Within transition-state theory on optB88-vdW//r2SCAN+rVV10, butanethiol adsorbed on amorphous SiO₂ surface with an OH density of 4.1 nm⁻² (cell footprint 1.45 nm²) (remark: not checked against measurements; one patch of a glass that a learned potential made; the slab has a lower form) is found to have a Arrhenius activation energy of molecular desorption (250 °C) of 1.03 eV, a log10 of the rate constant of molecular desorption in s⁻¹ (150 °C) of 5.2, a log10 of the rate constant of molecular desorption in s⁻¹ (250 °C) of 7.5, a log10 of the rate constant of molecular desorption in s⁻¹ (350 °C) of 9.1 and a log10 of the rate constant of molecular desorption in s⁻¹ (450 °C) of 10.2.